Calculated properties

formula & space group & system & method & softest optical mode frequency at q = 0 (negative if unstable) [cm^-1] \\
\hline
Au2CuSbS4 & I-42m & on the lattice of Ag2CuSbS4 & PET-OMAD-S (machine-learned potential) & 25.30 \\